Calculated properties

* ScV2 in P6/mmm: hybrid DFT (HSE06) calculated band gap 0.0 eV
* ZnAg2Mn2O6 in No. 148: PET-OMat-S (machine-learned potential) volume 12 Å³/atom